PtNd (space group Cmcm, orthorhombic) / PBEsol+U / calculated electronic band gap: 0.00 eV